Simulation summary

crystal & symmetry & system & functional & calculated band gap [eV] \\
\hline
ordered BiSc₀.₅In₁.₅N₃ & C2 & at the lattice parameters of Y₂ScIn₃N₆ & hybrid DFT (HSE06) & 1.01 \\